Simulation summary

In2Sb2S3Te3 in R3m by HSE06+D3(BJ) => calculated largest gap near EF 0.708 eV, calculated E_gap (HOMO-LUMO) 0.708 eV
CdZn₅SeTe₅ in P3m1, No. 156, Sb atom occupying a Se lattice site, site fraction 1/4 by DFT-HSE06 (remark: doubtful) => calculated largest gap near EF 1.633 eV, M_tot per cell 0.000 μB, highest spin moment of any atom 0.000 μB
In₅GaP₄Sb₂ in Cm, No. 8, Al atom occupying an In lattice site (site 2 of 5), site fraction 1/15 by HSE12s+SOC => calculated largest gap near EF 0.384 eV, calculated E_gap (HOMO-LUMO) 0.384 eV
CuCdAlS₃ in Cm, No. 8 by DFT-r2SCAN => calculated largest gap near EF 1.083 eV, calculated E_gap (HOMO-LUMO) 1.083 eV
Sc2AlNbO7 in Cm by DFT-r2SCAN => calculated largest gap near EF 4.632 eV, calculated E_gap (HOMO-LUMO) 4.632 eV
Bi₂Ge₃O₉ in P6₃/m, No. 176, Si atom occupying a Ge lattice site, site fraction 1/6 by DFT-HSE06 => calculated largest gap near EF 4.614 eV, calculated E_gap (HOMO-LUMO) 4.614 eV
ordered In₀.₈₇₅Ga₀.₁₂₅Te₀.₅Se₀.₅ in Pm, No. 6, P atom occupying a Te lattice site (site 1 of 4), site fraction 1/8 by HSE06+D3(BJ) => calculated largest gap near EF 0.406 eV, calculated E_gap (HOMO-LUMO) 0.000 eV
CuAlSTe in Cc, No. 9, Bi atom occupying a Te lattice site, site fraction 1/8 by r2SCANh => calculated largest gap near EF 1.309 eV, calculated E_gap (HOMO-LUMO) 0.872 eV, M_tot per cell 1 μB, highest spin moment of any atom 0.229 μB